Simulation summary

GGA-PBEsol gives orthorhombic Al1 Li1 O6 Zr2 (space group Pmm2) an electron effective mass of 0.54 m_0. SCAN gives CsClF$_{2}$ (space group R$\bar{3}$m) an electron effective mass of 1.61 m_0. MS-PBEl predicts that Ti$_{2}$Rh (space group I4/mmm) (uniaxially strained by +3% along [001]) has a DOS within ~0.2 eV of E$_{F}$ of 0.446 states/eV per atom, an avg. Fermi velocity v$_{F}$ of 4.293 10⁵ m/s, a total energy per atom referenced to zero strain of 6.626 meV/atom and a σ$_{uniaxial}$ (tensile > 0) of 4.441 GPa. PET-MAD-S 1.6 (machine-learned potential) gives La$_{4}$Zn$_{2}$In (space group R$\bar{3}$m) a lowest optical phonon frequency at Γ (imaginary shown as negative) of 37.64 cm^-1. rSCAN predicts that YCu$_{4}$Al$_{2}$ (space group I4/mmm) (-3.6% equibiaxial strain in (001)) has a DOS within ~0.2 eV of E$_{F}$ of 0.360 states/eV per atom. r2SCAN+rVV10 predicts that Hf$_{2}$W$_{7}$ (space group P$\bar{3}$m1) has a DOS within ~0.2 eV of E$_{F}$ of 0.698 states/eV per atom. PET-OMat-S (machine-learned potential) predicts that Co6Li2CdSi3 (space group Cmmm) has a mean atomic volume of 11.7 A^3/atom. GW (G0W0@r2SCAN) gives Li$_{9}$BiSb$_{2}$ (space group Immm) (under biaxial strain of +1.5% in the (001) plane, other dimensions fixed) a calculated minimum direct energy gap of 1.313 eV. r²SCAN gives RhAgNiAl$_{5}$ (space group P3m1) an a-axis length of 4.196 angstrom, a c-axis lattice parameter of 7.910 angstrom, a density of 5.566 g cm⁻³, a mean NN distance of 2.489 angstrom, a shortest center-to-vertex distance in the Ni coordination polyhedron of 2.514 angstrom and a longest Ni bond length in the first coordination shell of 3.122 angstrom. r²SCAN predicts that B3 magnesium telluride has a strong-absorption onset (α = 10 μm⁻¹) of 4.066 eV, a reflectance at 589 nm of 17.46 %, an index of refraction n for 589 nm light of 2.436, an extinction coefficient at 589 nm of 0.000, an index of refraction n for 193 nm light of 2.262 and an extinction coefficient at 193 nm of 2.124. GGA-PBEsol predicts that AgPtB (space group P$\bar{3}$m1) (uniaxially strained by -3% along [11$\bar{2}$0]) has a calculated VBM–CBM gap of 0.00 eV. r²SCAN gives Fe$_{4}$ZnGa$_{3}$ (space group R$\bar{3}$m) (uniaxial strain ∥ [1$\bar{1}$00]: -2.4%, transverse dimensions constant) a DOS within ~0.2 eV of E$_{F}$ of 0.739 states/eV per atom, a spin polarization near the Fermi level of -65.30 % and a maximum atom-resolved spin moment of 2.605 μB. HSE predicts that RuNiCo4 (space group C2/m) (on the lattice of RuIrCo4) has a DOS within ~0.2 eV of E$_{F}$ of 0.323 states/eV per atom, a spin polarization near the Fermi level of -35.96 % and a maximum atom-resolved spin moment of 2.291 μB. r²SCAN gives CsHg$_{2}$AlTe$_{4}$ (space group I222) a Debye temperature (elastic) of 111.6 K. HSE gives CuIn$_{2}$Bi (space group R3m) (-1.2% equibiaxial strain in (0001)) a DOS within ~0.2 eV of E$_{F}$ of 0.366 states/eV per atom and an avg. Fermi velocity v$_{F}$ of 10.47 10⁵ m/s. r2SCAN+D4 gives MgZn$_{5}$S$_{4}$Se$_{2}$ (space group P3m1) (at p = 2 GPa) a direction-averaged hole mass m$_{h}$ (harmonic mean) of 0.460 m_0.